## O$_{ads}$ on Pd(111) covered with one monolayer of Ir (strain = +0.5%)
HSE06 (our DFT code, free layers: 2, k points: 12, layers: 4, spin orbit: False) results
E$_{ads}$(O) at 1/4 ML: -2.61 eV
work function change at 1/4 ML: 0.26 eV

## O adsorbed on monolayer Mo on Rh/Ir(111)
the mean of r²SCAN and BEEF-vdW results
E$_{ads}$(O) at 1/4 ML: -4.23 eV
differential O adsorption energy from 1/4 to 1/2 ML: -4.18 eV
differential O adsorption energy from 1/2 to 1 ML: -3.72 eV
work function change at 1/4 ML: -0.15 eV
vertical vibrational frequency of oxygen at a coverage of 1/4 monolayer: 519 1/cm
energy cost of switching the first and second atomic layers with O on the surface: 0.41 eV atom⁻¹

## O/Ru(0001) system at an applied strain of +3.6%
the mean of r²SCAN and BEEF-vdW results
E$_{ads}$(O) at 1/4 ML: -3.09 eV
energy cost of switching the first and second atomic layers with O on the surface: 0.00 eV atom⁻¹

## O/Ag(111) system at an applied strain of -2%
HSE06 (VASP, free layers: 2, layers: 4) results
E$_{ads}$(O) at 1/4 ML: 0.03 eV
work function change at 1/4 ML: 1.4 eV